The reaction Se-Se + HF → Se-F + H-Se of one molecule with one Se-Se bond in non-crystalline As$_2$Se$_3$ (at one 2.33 Å bond picked as typical, with the attacked Se bonded to 1 Se and 1 As, and the leaving Se to 1 Se and 1 As at an angle of 103° to the bond, in the product) was studied in r2SCAN+rVV10 (remark: a learned potential made the glass), where its QTAIM charge of the attacked Se center equals 0.26 e, its Bader effective charge of the departing Se atom equals -0.10 e, its net atomic charge of the molecule's F from Bader analysis equals -0.66 e and its Bader charge on the transferred H atom equals -0.02 e. a silicon dangling bond with three oxygen back bonds near the interface between SiO$_2$ and the polar surfaces of 4H-SiC (4.6 Å into the amorphous SiO2 from interface 1, the Si face, (0001), of 4H-SiC against SiO2, total charge 0, reaction: Si• + H2S → Si-SH + H) was studied in LC-ωPBE (remark: one path at one site in one model; an end point may not be fully relaxed; not checked against measurements), where its ΔE$_{TS}$ vs. DB⁰ + H$_2$S(g) equals 0.73 eV and its final-state energy, E$_{FS}$, with the bare neutral dangling bond and H$_2$S in the gas phase as the energy zero equals 0.53 eV. boundary diffusion of Mn along the Σ5 (001) TGB in face-centered cubic Cu was studied in r2SCAN (remark: this method missed its lab check), where its relative stability of substitutional Mn (energy above the lowest-energy Mn state there) equals 0.00 eV and its relative stability of the Mn_Cu–V_Cu pair (energy above the most stable Mn state there) equals 0.51 eV. Within r2SCAN, the Ga–vacancy pair moving on the Y sublattice in cubic yttrium oxide in Ia-3, #206 (path: the lowest for long-range travel, charge -3) (remark: a rival form or path lies close; not checked against measurements) is found to have a ΔP$_{min}$, lowest principal value of the transition-state elastic dipole tensor less the orientational average of the ground-state one (P > 0 for expansion) of -4.0 eV, an intermediate principal value of the saddle-point elastic dipole tensor relative to the orientation-averaged ground state (positive = expansive) of 12.6 eV and a ΔP$_{max}$, largest principal elastic dipole of the transition state after subtracting the orientation-averaged ground-state dipole (positive for dilatation of the crystal) of 15.6 eV. the reaction Ta(N(CH3)2)5(NH)* + H* → Ta(N(CH3)2)4(NH)* + HN(CH3)2* on N-terminated ε-TaN(10-11) was studied in harmonic transition-state theory on r2SCAN+rVV10//rev-vdW-DF2 (remark: the same calculation in rev-vdW-DF2 missed its lab check on barriers), where its log10 of the forward rate constant in s⁻¹ at 200 °C, per site at unit coverages equals -6.6, its log10 of the forward rate constant in s⁻¹ at 300 °C, per site at unit coverages equals -3.0, its log10 of the forward rate constant in s⁻¹ at 400 °C, per site at unit coverages equals -0.5 and its common logarithm of the rate constant of the back reaction in s⁻¹ per site, at 300 °C and unit coverages equals -21.5. Within PBEsol, niobium at the Σ3 (112)[1-10] symmetric tilt grain boundary in fcc rhodium (one segregated atom for every 0.71 nm² of boundary) (remark: the same calculation in r2SCAN missed its lab check) is found to have a segregation energy at the preferred site with respect to the substitutional position in bulk Rh (negative = exothermic) of 0.03 eV. B replacing C next to Mg replacing Si in 4H-silicon carbide (4H polytype, charge -2, spin 1/2, on the quasi-cubic site of C and the quasi-cubic site of Si, about C3v symmetry, nucleus: C with 3 Si at 1.81 to 1.82 Å and 1 Mg at 2.07 Å, 3.43 Å from the atom with the most spin, mean of 3 alike) was studied in PBEsol on HSE06 geometries, where its carbon-13 contact hyperfine coupling equals 10.0 MHz, its ¹³C anisotropic hyperfine parameter b (A∥ = a + 2b) equals 2.74 MHz and its spin-up minus spin-down electron count in the atom's Voronoi cell equals 0.028 electrons. Within PBE0-D3(BJ)//ωB97X-D3(BJ), the gas-phase ion-pair formation e⁻ + TiCl3(NMe2) → TiCl3⁻ + NMe2⁺ (rearranged) + e⁻ (remark: not checked against measurements) is found to have a thermodynamic threshold (T = 0 K) of 6.84 eV.